Simulation summary

PBEsol predicts that ordered BaMo0.5W0.5O3 (space group Fm-3m, cubic) (remark: doubtful) has an energy of mixing from BaMoO3 and BaWO3 in the Pm-3m structure of -15.40 meV/atom.